Q: What does r2SCAN give for a neutral vacancy on the Pd sublattice in intermetallic La2PdCu3 in Fmmm (36-atom cell, from the pure elements)?
A: The defect formation enthalpy ΔHf is 1.9 eV.

Q: What does HSE06 give for PdPtNi2Si4 (palladium platinum nickel silicide) in Pm?
A: The ΔHf is -0.6 eV atom⁻¹.

Task: estimate the HSE06 result for RbLiTe (rubidium lithium telluride) in P4/nmm.
Answer: computed bandgap 3.1 eV

Task: estimate the rVV10 result for a neutral Zr antisite on the Sn site (site 3 of 4) in ZrSn4S4Se6 in P3m1 (45-atom cell, from the pure elements).
Answer: defect formation enthalpy ΔHf -2.4 eV

Task: estimate the v2-sregTM result for Si substituting for C in Sc2CF2 in P-3m1 (8.33% Si).
Answer: computed largest energy gap near the Fermi level 0.649 eV and computed occupied-unoccupied gap 0.649 eV

Task: estimate the HSEsol result for the (11-20) surface of RbK5As2 in P3m1 (8.7 Å film).
Answer: computed bandgap 0.2 eV

Q: What does r2SCAN give for Hf5TiSi6 (hafnium titanium silicide) in C2?
A: The bulk modulus B is 159 GPa.

Q: What does r2SCAN+rVV10 give for a neutral vacancy on the As sublattice (site 5 of 7) in In3Al4As7 (indium aluminum arsenide) in Cm (42-atom cell) (remark: doubtful: the moment doesn't fit the electron count, so bands are partly filled on this k-mesh)?
A: The computed largest energy gap near the Fermi level is 0.241 eV and the computed occupied-unoccupied gap is 0.000 eV.